Calculations on tetragonal TaTiNb4Ge4 [P4/m] (+2.25% (110) biaxial strain) with MGGAC yield a D(E) averaged from about 0.2 eV below to about 0.2 eV above EF of 0.505 states/eV per atom.

With WC, we obtain for rhombohedral Pt4Cu3 [R3] (uniaxially strained by -0.5% along [1-100]) a D(E) averaged from about 0.2 eV below to about 0.2 eV above EF of 0.815 states/eV per atom.

Calculations on trigonal SrMgNi2Si2 [P-3m1] (using the SrMgPt2Si2 cell parameters) with TPSS yield a D(E) averaged from about 0.2 eV below to about 0.2 eV above EF of 0.485 states/eV per atom.

With PBEsol+U, we obtain for tetragonal Pb2Ti2O5 [P4/mmm] a D(E) averaged from about 0.2 eV below to about 0.2 eV above EF of 0.157 states/eV per atom.

With hybrid DFT (HSE06), we obtain for tetragonal AuSnBi [I4mm] a D(E) averaged from about 0.2 eV below to about 0.2 eV above EF of 0.364 states/eV per atom and a mean carrier speed at the Fermi energy of 9.277 10⁵ m/s.

Calculations on orthorhombic Rh3Pd [Imm2] (using the Co3Pd cell parameters) with WC yield a D(E) averaged from about 0.2 eV below to about 0.2 eV above EF of 1.438 states/eV per atom and a mean carrier speed at the Fermi energy of 3.230 10⁵ m/s.

Calculations on cubic Nb6GaPt [Pm-3] with MS2 yield a D(E) averaged from about 0.2 eV below to about 0.2 eV above EF of 1.460 states/eV per atom.

With DFT-PBEsol, we obtain for Pu2O3 [P-3m1] (+2.4% uniaxial strain along [11-20]) (remark: doubtful) a D(E) averaged from about 0.2 eV below to about 0.2 eV above EF of 1.918 states/eV per atom and a spin polarisation near the Fermi level of 100 %.

With DFT (LDA), we obtain for monoclinic MoSeTe [C2/m] a D(E) averaged from about 0.2 eV below to about 0.2 eV above EF of 0.441 states/eV per atom.

With DFT-PBEsol, we obtain for tetragonal Cu2CrSnSe4 [I-42m] a D(E) averaged from about 0.2 eV below to about 0.2 eV above EF of 0.474 states/eV per atom, a spin polarisation near the Fermi level of 40.71 % and a largest local magnetic moment (spin contribution) of 2.871 μ_B.

Calculations on orthorhombic La3ScBiSb3 [Amm2] (using the La3YBiSb3 cell parameters) with GAM yield a D(E) averaged from about 0.2 eV below to about 0.2 eV above EF of 0.188 states/eV per atom.

Calculations on monoclinic TaMo2W3Al2 [C2] (-1.5% (001) biaxial strain) with DFT-PBEsol yield a D(E) averaged from about 0.2 eV below to about 0.2 eV above EF of 0.290 states/eV per atom, a strain energy of 12.39 meV per atom and a mean in-plane stress (negative in compression) of -8.702 GPa.